1. Y4Pd3 in I-43d, (321) surface: r2SCAN meta-GGA surface energy per unit area 1.11 J/m2
2. triclinic Tl2Ba5Mn5(SO4)12 (1-10) surface in No. 1: r2SCAN+U (remark: may be polar) surface energy per unit area 0.42 J/m2